Calculated properties

Task: estimate the HSE06 result for the germanium-oxygen pair (Ge_Si–Oᵢ) in quartz (silicon dioxide) (space group P3₂21) (charge +2, spin 1, about C1 symmetry, nucleus: O with 2 Si at 1.62 Å, 2.93 Å from the atom with the most spin).
Answer: principal component of A(¹⁷O) with the smallest absolute value -0.68 MHz, ¹⁷O principal hyperfine coupling constant (middle by magnitude) -0.73 MHz, largest-magnitude principal value of the ¹⁷O hyperfine tensor -3.17 MHz and core-polarisation term of the isotropic ¹⁷O HFCC 0.43 MHz

Task: estimate the HISS result for As on Ga's site near the interface of Al2O3 on As-terminated In0.5Ga0.5As(001) (2.2 Å into the In0.5Ga0.5As from interface 2, the lower As-terminated (001) face of In0.5Ga0.5As against Al2O3, at a site bonded to 4 As) (remark: one site in one model; shallow levels aren't counted; includes a wider rearrangement of the stack).
Answer: thermodynamically stable charge state for EF at the In₀.₅Ga₀.₅As valence band maximum 2 e and most stable defect charge when the Fermi energy is at the bottom of the In₀.₅Ga₀.₅As conduction band 0.00 e

Task: estimate the r²SCAN + spin-orbit coupling result for MnP-type PtGe (space group Pnma) (r2SCAN structure, axes b < a < c).
Answer: specific Sharvin conductance, (001) plane 0.376 ×10¹⁵ S/m², specific Sharvin conductance, (100) plane 0.372 ×10¹⁵ S/m², specific Sharvin conductance, (010) plane 0.391 ×10¹⁵ S/m², specific Sharvin conductance, (110) plane 0.398 ×10¹⁵ S/m², specific Sharvin conductance, (101) plane 0.395 ×10¹⁵ S/m² and specific Sharvin conductance, (011) plane 0.396 ×10¹⁵ S/m²

Q: What does optB88-vdW//rev-vdW-DF2 give for CHC adsorbed on CoAl(110) exposing both Al and Co atoms (remark: the same calculation in rev-vdW-DF2 missed its lab check)?
A: The formation energy referenced to gas-phase CH₄ and H₂ is 2.46 eV.

Task: estimate the optB88-vdW//rev-vdW-DF2 result for the cyclo[CH(SiI₂)CHCHCHCH](a) → Cp(a) + SiI₂(a) step on a Mo₃Si(110) slab with Si termination (remark: the same calculation in rev-vdW-DF2 missed its lab check; the barrier may be too low, as DFT didn't follow the whole path; the barrier may be far too high, as the path may not begin at the reactant's lowest pose).
Answer: activation barrier relative to the adsorbed reactant 1.01 eV

Q: What does HSE06 give for V_Si near the 4H-SiC/SiO₂ interface, SiO₂ on both polar faces (6.4 Å into the 4H-SiC from interface 2, the C face, (000-1), of 4H-SiC against SiO2, at a site bonded to 4 C) (remark: one site in one model; this method missed its lab check)?
A: The E_vert(-2 → -3) − EV in 4H-SiC is 3.05 eV, the lattice relaxation energy following the vertical -2 → -3 transition is 0.35 eV, the E_vert(-3 → -2) − EV in 4H-SiC is 2.37 eV, the lattice relaxation energy following the vertical -3 → -2 transition is 0.33 eV and the mass-weighted distortion ΔQ (-2/-3) is 0.8 amu^½ Å.

Q: What does CCSD(T)//ωB97X-D3(BJ) give for the gas-phase insertion pathway from TiBr₄ + SiCl₂ to Ti(SiBrCl₂)Br₃ (remark: the same calculation in ωB97M-V missed its lab check on activation energies; part of the path wasn't followed, so the barrier may be higher; its basis overbinds saddles with such heavy atoms, so the barrier is probably too low)?
A: The singlet TS enthalpy at 298 K with respect to the isolated reactants is 25.5 kJ mol⁻¹.

Task: estimate the PBEsol result for a superlattice of alternating (111) layers of perovskite SrTiO₃ and CaZrO₃ (3 and 1 cation planes in turn, stress-free, space group R3, pseudocubic axes a ≤ b ≤ c) (remark: not checked against measurements; omits the quantum motion that keeps real SrTiO3 non-polar).
Answer: mean polar off-centring of titanium along the a axis 0.073 Å, mean Ti polar displacement ⟨ub⟩ 0.073 Å and average c-axis polar displacement of titanium atoms 0.073 Å

Task: estimate the harmonic transition-state theory on optB88-vdW//rev-vdW-DF2 result for the surface reaction CH₃CH₂CH₂C_ads → CH₃CH₂CHC_ads + H_ads on single-crystal Ru(0001) (remark: the same calculation in rev-vdW-DF2 missed its lab check on barriers).
Answer: log₁₀ of the forward rate constant kf (s⁻¹) at 200 °C 9.6, log₁₀ of the forward rate constant kf (s⁻¹) at 300 °C 10.2, log₁₀ of the forward rate constant kf (s⁻¹) at 400 °C 10.6 and log10 of the backward rate constant in site⁻¹ s⁻¹ at 300 °C and unit coverages 7.8

Task: estimate the PBEsol on rescaled r²SCAN geometries result for a freestanding (100) thin film (t = 1.1 nm) of cobalt monosilicide (space group P2₁3) (20 atomic layers, both faces Co/Si-terminated and cut 0.87 Å above the next Co/Si layer, with 5.2 H atoms/nm² adsorbed in an ordered layer on the top face, 300 K, current along the more conductive in-plane <100> axis) (remark: not checked against measurements; functionals differ widely on its moments).
Answer: Sharvin conductance per width GSh/W at a Fermi-level offset of -0.2 eV 4.03 G₀/nm, Sharvin conductance per width GSh/W at a Fermi-level offset of -0.1 eV 3.46 G₀/nm, Sharvin conductance per width GSh/W at a Fermi-level offset of +0.1 eV 4.01 G₀/nm and Sharvin conductance per width GSh/W at a Fermi-level offset of +0.2 eV 3.74 G₀/nm

Task: estimate the B2GP-PLYP-D3(BJ)//ωB97X-D3(BJ) result for the gas-phase electron-impact dissociative ionization e + HfF(OH)₂ → Hf(OH)₂⁺ + F + 2e (remark: not checked against measurements).
Answer: thermochemical threshold at 0 K 13.21 eV

Q: What does r²SCAN on r²SCAN+rVV10 geometries give for one H2O molecule in a-Ga₂O₃ (at one cell's lowest site, centred 2.24 Å from the nearest atom of the undisturbed glass, closest contact H to O 1.68 Å) (remark: not checked against measurements; a learned potential made the glass; for the intact gas, which may also react with the glass)?
A: The incorporation energy relative to the isolated gas species (negative if bound) is -0.16 eV.